Computed values

Crystal, Symmetry, Method, Mass density [g/cm3], Average nearest-neighbor distance ⟨d_NN⟩ [Å], Lattice constant a [Å], c-axis lattice parameter [Å], Mean bond length between the Hg site and its 4 nearest neighbours [Å]
HgSnAsSb, R3m, DFT (r2SCAN), 6.718, 2.678, 4.486, 21.95, 2.733